Simulation summary

r2SCAN gives an O vacancy near the interface of amorphous Al2O3 on β-Ga2O3(-201) (5.0 Å into the amorphous Al2O3 from interface 1, at a site bonded to 3 Al) (remark: one site in one model; one charge is only metastable; a lower structure may be missing; the same calculation in HSE06 missed its lab check) an E(+2/+1) − EV(β-Ga2O3) of 4.10 eV and an E(+2/0) − EV(β-Ga2O3) of 3.70 eV. r2SCAN gives KO3Ta (Pm-3m) (cubic perovskite phase, loaded in tension along [111] under uniaxial-stress conditions) (remark: run without spin, though a magnetic state lies lower at the highest stress; past the first instability in r2SCAN) a separation of the potassium–oxygen neighbours most extended by the load at 15% applied tensile strain of 3.080 Å, a separation of the potassium–oxygen neighbours most extended by the load at 17.5% applied tensile strain of 3.126 Å, a separation of the potassium–oxygen neighbours most extended by the load at 20% applied tensile strain of 3.173 Å, a separation of the potassium–oxygen neighbours most extended by the load at 22.5% applied tensile strain of 3.220 Å, a separation of the potassium–oxygen neighbours most extended by the load at 25% applied tensile strain of 3.268 Å and a separation of the potassium–oxygen neighbours most extended by the load at 27.5% applied tensile strain of 3.317 Å. r2SCAN+rVV10//rev-vdW-DF2 gives the elementary step *CH3I → *CH3 + *I over Sc/Si-terminated ScSi(010) (lattice parameters ordered c < a < b) (remark: the same calculation in rev-vdW-DF2 missed its lab check) a transition-state energy relative to the adsorbed reactant of 0.03 eV and a TS energy vs. gas-phase reactant of -0.91 eV. PBEsol ΔSCF on HSE06 geometries predicts that an N atom (bonded to 3 Si at 1.77 to 1.81 Å; 1.5 Å from the defect's centre; 1.9 Å into the Si from the interface) at a Si vacancy (charge 0; 2.5 Å into the Si from the interface) in a stack of Si3N4 on (001)-oriented Si (remark: atoms' shifts narrowly missed their lab check; one small model of the interface; atoms move off their sites) has a N 1s core-level shift relative to the same atom in the defect-free structure of -0.14 eV, an initial-state N 1s binding energy shift relative to the same atom in the defect-free structure of 0.40 eV and a final-state relaxation contribution to the N 1s BE shift vs. the same atom with no defect of -0.54 eV.